Calculated properties

wurtzite-phase ZnO with an uncompensated oxygen vacancy concentration of 6.25% of O sites, single-domain configuration, supercell of Zn48O45, σij = 0 for all components by HSE06 (remark: not checked against measurements) => e33 0.98 C m⁻², e31 -0.44 C m⁻², e15 -0.32 C m⁻², thin-film piezoelectric stress constant e31,f (clamped) -0.88 C m⁻²
wz-GaN:Mg,Zr with 25% Mg and 25% Zr as percentages of all cation sites, zero stress, single Ga24Mg12Zr12N48 SQS, monodomain state by HSE06 (remark: not checked against measurements) => e33 2.67 C m⁻², e31 -0.49 C m⁻², e15 -0.24 C m⁻², thin-film piezoelectric stress constant e31,f (clamped) -2.24 C m⁻²